Computed values

ZrMgN2 (11-20) surface (space group R-3m), 6.4 Å thick film by HSE06 → IP 4.60 eV
ordered AlP0.5Sb0.5 (space group P-4m2) by r²SCAN+D3(BJ) → harmonic average of the effective mass of holes over crystal directions 0.262 m_e
ZnPb (space group Pm-3m), neutral O interstitial, 32-atom cell by r2SCAN → density of electronic states g(E) within roughly 0.4 eV on either side of the Fermi level 0.427 states/eV per atom
CoRh, (100) surface slab, film thickness ca. 8 Å, {0001} surface in the underlying hexagonal setting by AM05 → density of electronic states g(E) within roughly 0.2 eV on either side of the Fermi level 1.502 states/eV per atom, near-EF spin polarization -9.57 %, max. atomic spin moment ms 1.857 μB
Zn3Cd2Se4Te (space group Imm2) by PBE (remark: without LO-TO splitting) → highest-frequency Γ mode without LO–TO splitting 209 cm^-1
NiZn, (110) film, about 8 Å thick by PBE → unit cell dimension a 3.279 Å, unit cell dimension b 3.833 Å, average nearest-neighbor distance 2.489 Å, out-of-plane distance between the outermost atoms 5.960 Å
hexagonal close-packed rhodium (11-20) surface, 8.2 Å thick film by rev-vdW-DF2 → density of electronic states g(E) within roughly 0.2 eV on either side of the Fermi level 1.590 states/eV per atom
Ni6PtCoSi8 (space group Pm) by PBEsol → ρ_calc 7.095 g/cm³, average nearest-neighbor distance 2.280 Å, unit cell dimension a 5.161 Å, unit cell dimension b 3.349 Å, lattice parameter c 11.25 Å, β angle of the conventional unit cell 90.21 degrees
MoZrN2 (11-20) surface (space group P-6m2), 4.5 Å thick film by PBE → E_surf 1.52 J/m²
ordered In0.5Ga0.5P (space group R3m), Cd-for-In substitution (Cd_{In}) (site 1 of 2), 1-in-8 replacement by PBEsol (remark: doubtful) → cell spin magnetic moment 0.317 μB, max. atomic spin moment ms 0.030 μB
Sn5MgO6 (space group Pm), 2D form, thickness of 2 layers by revTPSS (remark: doubtful) → electron affinity χ 2.99 eV
CdZnS2 (space group P3m1), neutral O interstitial, 36-atom cell by PBE0@PBE → calculated widest DOS gap near the Fermi level EF 3.381 eV, calculated energy gap between occupied and unoccupied states 3.381 eV
Ta2Ag2S3Te3 (space group Amm2) by PBE → unit cell dimension a 8.397 Å, unit cell dimension b 3.556 Å, lattice parameter c 15.09 Å
ScCu2N2Cl (space group P-6m2) by PBEsol → heat of formation -0.37 eV atom⁻¹
Ti2HfN3 (space group Immm) by PBEsol → heat of formation -1.93 eV atom⁻¹
CoNiSi2 (space group Pmn21), (100) surface, 9.5 Å film by PBE → electron work function 4.69 eV
Hf5TiMo2N4 (space group C2) by PBEsol → V/N 14.0 Å^3/atom
ordered WS0.5Se1.5 (space group P2/m) by PBE (remark: doubtful) → electron effective mass 0.47 m_e
CdZn4S4Te (space group R3m) by MACE-MPA-0 (machine-learned potential) → elastic stiffness constant C44 18.02 GPa, VRH Poisson's ratio 0.322, polycrystalline longitudinal sound velocity 4.287 km s⁻¹, transverse wave speed cT in a polycrystalline solid 2.196 km s⁻¹, θD from elastic constants 257.0 K
bulk Janus 3R-MoSSe, 2D form, 1-layer slab by LDA (remark: doubtful: it includes the strain energy of another functional's geometry) → heat of formation -0.86 eV atom⁻¹
TiSiC2 (11-20) surface (space group P3m1), 8.0 Å thick film by PBE → average nearest-neighbor distance 1.899 Å, geometric slab thickness excluding atomic radii 6.719 Å, minimum distance between any two atoms 1.791 Å
spinel zinc gallate (space group Fd-3m) by PBEsol → calculated energy band gap 2.48 eV
CoFe3 (010) surface (space group Cmmm), 7.9 Å thick film by PBEsol → density of electronic states g(E) within roughly 0.2 eV on either side of the Fermi level 0.964 states/eV per atom, near-EF spin polarization -36.43 %, max. atomic spin moment ms 2.685 μB
Cd3SSeTe (space group P3m1) by PBE → calculated energy gap between occupied and unoccupied states 0.046 eV
GaInSTe (space group Pmn2_1) by PBEsol → B0 31 GPa
ZrTaC2 (space group R-3m), neutral Zr vacancy, 28-atom cell, from the pure elements by PBEsol → formation energy 6.58 eV
titanium dioxide(B), (001) face, 12.5 Å thick film by PW91 → electron affinity χ 4.23 eV; vs experiment: TiO2 (rutile, P42/mnm): electron affinity 3.9 eV (approximate)
marcasite-type RuP2 (space group Pnnm), (010) surface, 11.7 Å film by PBE → electron affinity χ 4.95 eV
ordered In0.5Ga0.5N (010) surface (space group Cm), 6.7 Å thick film by SCAN (remark: doubtful: it includes the strain energy of another functional's geometry) → E_surf 1.58 J/m²
Ba3SrO4 (space group Pm-3m) by rigid-ion Morse (force field) → highest Γ-point phonon frequency of the simulation cell 400.3 cm^-1
PtNiGe (space group Pmmn), (100) surface, 9.8 Å film by PBE → calculated energy band gap 0.00 eV
CuAu (100) surface (space group Pmmn), 7.0 Å thick film by LDA → electron work function 5.16 eV